Calculated properties

Q: What does PET-OMAD-S (machine-learned potential) give for CdBe2Se2S [Cc, monoclinic]?
A: The polycrystalline transverse sound velocity is 2.761 km/s and the Debye temperature ΘD from the average sound velocity is 343.7 K.

Task: estimate the PET-OMat-S (machine-learned potential) result for Pu4Bi3Sb [Pm-3m].
Answer: polycrystalline transverse sound velocity 1.573 km/s and Debye temperature ΘD from the average sound velocity 163.2 K

Task: estimate the PET-OMAD-S (machine-learned potential) result for TaV3Pt12 [Fmm2, orthorhombic].
Answer: polycrystalline transverse sound velocity 2.277 km/s and Debye temperature ΘD from the average sound velocity 311.1 K

Q: What does MACE-MPA-0+D3(BJ) (machine-learned potential) give for Sr3Ca3Ga4P8 [C2, monoclinic]?
A: The polycrystalline transverse sound velocity is 2.886 km/s and the Debye temperature ΘD from the average sound velocity is 336.7 K.

Q: What does PET-OMat-S (machine-learned potential) give for LaScCuNi3 [P3m1]?
A: The polycrystalline transverse sound velocity is 1.730 km/s and the Debye temperature ΘD from the average sound velocity is 225.7 K.

Q: What does PET-OMat-S (machine-learned potential) give for Hf4Co2SnSb [P-1, triclinic]?
A: The polycrystalline transverse sound velocity is 2.011 km/s and the Debye temperature ΘD from the average sound velocity is 248.8 K.

Task: estimate the GGA-PBEsol result for Fe4CoSi [P4/mmm, tetragonal].
Answer: polycrystalline transverse sound velocity 3.777 km/s and Debye temperature ΘD from the average sound velocity 568.7 K

Q: What does SevenNet-l3i5 (machine-learned potential) give for YLuHf4C3N3 [P2/m, monoclinic]?
A: The polycrystalline transverse sound velocity is 3.421 km/s and the Debye temperature ΘD from the average sound velocity is 480.5 K.

Task: estimate the SevenNet-l3i5 (machine-learned potential) result for VCr3Pt12 [Im-3m, cubic].
Answer: polycrystalline transverse sound velocity 2.203 km/s and Debye temperature ΘD from the average sound velocity 297.8 K

Q: What does GGA-PBEsol give for MnFe7 [I4/mmm, tetragonal]?
A: The polycrystalline transverse sound velocity is 3.618 km/s and the Debye temperature ΘD from the average sound velocity is 543.8 K.

Q: What does GGA-PBEsol give for Ti5Co3Al2 [P4/mmm, tetragonal] (remark: doubtful: it relaxed to a cell whose proportions differ from the given one's by over 8%)?
A: The polycrystalline transverse sound velocity is 3.283 km/s and the Debye temperature ΘD from the average sound velocity is 454.1 K.

Q: What does MACE-MPA-0 (machine-learned potential) give for Zr8Ga2BC [P422, tetragonal]?
A: The polycrystalline transverse sound velocity is 2.493 km/s and the Debye temperature ΘD from the average sound velocity is 315.8 K.

Task: estimate the PET-OMAD-S (machine-learned potential) result for Ga5Sb2AsSe3 [Pmm2, orthorhombic].
Answer: polycrystalline transverse sound velocity 1.944 km/s and Debye temperature ΘD from the average sound velocity 215.7 K

Task: estimate the PET-OMAD-S (machine-learned potential) result for Al5GaN2As4 [Cm, monoclinic].
Answer: polycrystalline transverse sound velocity 3.107 km/s and Debye temperature ΘD from the average sound velocity 392.5 K

Q: What does GGA-PBEsol give for ZrInSb2 [Amm2, orthorhombic]?
A: The polycrystalline transverse sound velocity is 2.297 km/s and the Debye temperature ΘD from the average sound velocity is 263.7 K.

Q: What does GGA-PBEsol give for Sr2CaLaTe4 [P2/m]?
A: The polycrystalline transverse sound velocity is 2.127 km/s and the Debye temperature ΘD from the average sound velocity is 218.0 K.